With PBEsol, we obtain for VPtAl in F-43m a cell volume per atom of 16.5 Å3/atom.
Calculations on Ru<sub>2</sub>Si in Fm-3m (at 8 GPa) with r²SCAN (remark: without LO-TO splitting) yield a highest-frequency Γ mode without LO–TO splitting of 424 cm⁻¹.
Calculations on MgLa<sub>2</sub>SiO<sub>6</sub> in I4/m with PBEsol+D3(BJ) yield a calculated electronic band gap of 3.43 eV.
Calculations on TaAlC<sub>2</sub> in P4/mmm (on the lattice of HfAlC2) with HISS+SOC yield a calculated electronic band gap of 0.00 eV.